Calculations on the reaction [C5H13O2Si]* + Ru(chd)(CO)3 → [C5H13O2Si]Ru(chd)(CO)2* + CO (Ru(chd)(CO)3 = tricarbonyl(1,3-cyclohexadiene)ruthenium) at a full inhibitor layer of trimethoxy(propyl)silane (bound by Si(nPr)(OMe)3 + H* → SiC5H13O2* + CH4O; 2.8 per nm²), less one molecule per cell, on amorphous SiO2 with 4.1 OH/nm² (lateral cell area: 1.45 nm²) with ωB97M-V//r²SCAN+rVV10 (remark: not checked against measurements; an unconfirmed saddle; one patch of a glass that a learned potential made; the slab has a lower form) yield a transition-state energy (relative to the separated reactants) of 0.94 eV and an activation barrier (from the adsorbed state) of 1.71 eV.
With r²SCAN+rVV10, we obtain for the reaction [C4H9S]* + Ru(C6H6)(chd) → [C4H9S]Ru(C6H6)* + chd (Ru(C6H6)(chd) = (benzene)(1,3-cyclohexadiene)ruthenium) at a full inhibitor layer of butanethiol (bound by BuSH → C4H9S* + ½ H2; 5.6 per nm²), less one molecule per cell, on bare TiN(100) slab (lateral cell area: 1.78 nm²) (remark: not checked against measurements; a higher saddle may lie on the way; from a constrained structure, not a true saddle; the reference layer relaxed to a lower form) a transition-state energy (relative to the separated reactants) of 3.43 eV and an activation barrier (from the adsorbed state) of 4.05 eV.
With optB88-vdW//r²SCAN+rVV10, we obtain for the reaction Mo(CO)6 → Mo(CO)5* + CO at a full inhibitor layer of benzotriazole (bound by benzotriazole + OH* → C6H4N3* + H2O; 3.6 per nm²) on amorphous Al2O3 with 7.2 OH per nm² (1.11 nm² cell) (remark: not checked against measurements; from a constrained structure, not a true saddle; one patch of a glass that a learned potential made; the slab has a lower form) a transition-state energy (relative to the separated reactants) of 5.24 eV and an activation barrier (from the adsorbed state) of 5.99 eV.
Calculations on the reaction Mo(C6H6)* + H2 → MoH(C6H6)* + H* (with that H on an atom that held the fragment, with further changes of bonds) on amorphous Si3N4 with 4.3 NH2 and 4.3 NH per nm², carrying the product of Mo(C6H6)2 → Mo(C6H6)* + C6H6 (lateral cell area: 1.16 nm²) with HSE06-D3(BJ)//r²SCAN+rVV10 (remark: not checked against measurements; a lower path may exist; its edge-sharing tetrahedra may be unusually reactive; one patch of a glass that a learned potential made; the precursor's own reaction is doubtful; the slab has a lower form) yield a transition-state energy (relative to the separated reactants) of 1.39 eV.